Simulation summary

low-density a-InGaZnO4 model with ρ = 4.75 g·cm⁻³, Zn atom (bonded to 4 O at 1.87 to 2.05 Å), defect-free, melt-quenched sample 5
functional: LAK on r²SCAN geometries
remark: such values missed their lab check; a learned potential made the glass
C_Q(⁶⁷Zn): 27.4 MHz

amorphous indium-zinc oxide (1:3 In:Zn), Zn atom (with a share of the trapped electrons; neighbours O at 1.93, 1.95 and 2.08 Å; nearest metal Zn at 2.44 Å; 1.69 Å from the defect) at an O vacancy holding one H (charge -1; as H on metal; the missing O was bonded to 4 Zn; nearest metals Zn at 1.3 Å, Zn at 1.7 Å, Zn at 1.7 Å, Zn at 2.8 Å and In at 3.3 Å)
functional: LAK on r²SCAN geometries
remark: such values missed their lab check; a learned potential made the glass; it may ionize in a larger cell; metals trap two of the electrons, and in HSE06 such forms are almost never as stable as charge +1; includes a lasting rearrangement of the glass; the sign means little, as η is near 1
C_Q(⁶⁷Zn): 25.3 MHz
asymmetry parameter η of the electric field gradient tensor: 0.88